[DFT-PBE] NbWTe4 [Pmn21] (remark: doubtful: it includes the strain energy of another functional's geometry): formation energy per atom = -0.20 eV/atom
[DFT-PBE] Ga2PSb [R-3m]: formation energy per atom = -0.01 eV/atom
[PW91] Sc3Ga2N5 [C2/m], (100) face, 9.0 Å thick film (remark: doubtful: it includes the strain energy of another functional's geometry): surface energy per unit area = 2.68 J m-2
[r2SCAN+D3(BJ)-ATM] In3GaAs4 [Amm2]: calculated HOMO-LUMO energy gap ΔEHL = 0.081 eV
[DFT-r2SCAN] Al [Fm-3m], neutral C at an interstitial site, 36-atom host supercell: largest displacement of a host atom = 0.066 Å
[HSE06@PBE] InGaO3 [R3c]: calculated direct gap Eg,dir = 3.354 eV [observed: InGaO3 (β-Ga2O3 type, C2/m): band gap 3.3 eV (approximate)]
[DFT-r2SCAN] rock-salt VC, Sc atom occupying a vanadium lattice site, on 1 of 16 sublattice sites (remark: doubtful): substitutional energy = 0.21 eV
[LAK] WMoO6 [P4/n], N atom occupying an O lattice site (next to 1 Mo), on 1 of 24 sublattice sites: total spin magnetic moment of the cell = 1 Bohr magnetons, maximum local spin moment = 0.500 Bohr magnetons
[DFT-PBEsol] RuCuAl4 [P4/mmm], Zn atom occupying an Al lattice site, 6.25% Zn-doped: electronic density of states near the Fermi level (within about 0.4 eV) = 0.369 states/eV per atom
[DFT-PBEsol] LiO [P-62m], neutral Li vacancy (site 2 of 2), 36-atom cell: mean outward displacement of first-shell atoms from the defect site = 0.093 Å, largest displacement of a host atom = 0.145 Å
[DFT-PBEsol] TaW [Cmme], (010) surface, 6.9 Å film: electronic density of states near the Fermi level (within about 0.2 eV) = 0.974 states/eV per atom
[DFT-PBE] GaAlAsP [Cm], (010) surface, 5.9 Å film: electron affinity = 4.92 eV
[DFT-PBEsol] InGa4As5 [I-4], (100) surface, 18.2 Å film: E_vac − E_VBM = 4.95 eV
[PBE0] NaLi4ReO6 [C2] (remark: doubtful: it includes the strain energy of another functional's geometry): mixing enthalpy with respect to C2/m Na5ReO6 and C2/m Li5ReO6 = 19.84 meV/atom
[PW91] SrCd2P2 [P-3m1], (0001) face, 22.0 Å thick film: E_vac − E_VBM = 4.19 eV
[GFN1-xTB (tight binding)] Si4Ge3C [P-43m]: longitudinal sound speed in the polycrystalline material = 6.662 km s⁻¹, isotropic aggregate VS = 3.578 km s⁻¹, elastic Debye temperature θD = 442.0 K